Crystal; Symmetry; Functional; Result
AlMn2N3; Cm, No. 8; r2SCAN+rVV10; "crystallographic density D_x 5.07 g/cm³; E_coh 5.05 eV per atom"
ZnSc(PO4)(SO4); I-4m2; DFT (r2SCAN); "crystallographic density D_x 4.00 g/cm³; energy relative to competing phases 69 meV/atom; E_coh 5.18 eV per atom"
IrZnAl2; P4/mmm; r2SCAN+rVV10; "crystallographic density D_x 9.05 g/cm³; E_coh 4.61 eV per atom; electronic DOS g(E_F) 0.251 per eV per atom"
NbSeS; Pnma, No. 62; r2SCAN+rVV10; "crystallographic density D_x 5.34 g/cm³; energy relative to competing phases 12 meV/atom; E_coh 5.30 eV per atom; electronic DOS g(E_F) 0.42 per eV per atom"
Sc8K2S9; P6_3/mmc, No. 194; r2SCAN+rVV10; "crystallographic density D_x 3.14 g/cm³; energy relative to competing phases 23 meV/atom; E_coh 5.33 eV per atom; electronic DOS g(E_F) 0.31 per eV per atom"
Si2O7B2; Cm, No. 8; r2SCAN+rVV10; "crystallographic density D_x 1.75 g/cm³; energy relative to competing phases 62 meV/atom; E_coh 6.58 eV per atom"
Ag3SbSe2S2; C2; r2SCAN+rVV10; "crystallographic density D_x 5.70 g/cm³; energy relative to competing phases 42 meV/atom; E_coh 3.12 eV per atom"
Au9AgCu12Pd2; P4mm, No. 99; DFT (r2SCAN); "crystallographic density D_x 13.83 g/cm³; energy relative to competing phases 30 meV/atom; E_coh 3.75 eV per atom; electronic DOS g(E_F) 0.27 per eV per atom"
Ag7NiAl8Te15I; P1; HSEsol; "crystallographic density D_x 5.45 g/cm³; energy relative to competing phases 66 meV/atom"
K2S3O10; P-1, No. 2; r2SCAN+rVV10; "crystallographic density D_x 2.46 g/cm³; energy relative to competing phases 6 meV/atom; E_coh 4.31 eV per atom"
AgPtW; R-3m, No. 166; DFT (r2SCAN); "crystallographic density D_x 16.78 g/cm³; energy relative to competing phases 181 meV/atom; E_coh 5.50 eV per atom; electronic DOS g(E_F) 0.61 per eV per atom"
Pb5Sn5Se9S; P4/m; vdW-DF3-opt2; "crystallographic density D_x 7.03 g/cm³; energy relative to competing phases 14 meV/atom; electronic DOS g(E_F) 0.01 per eV per atom"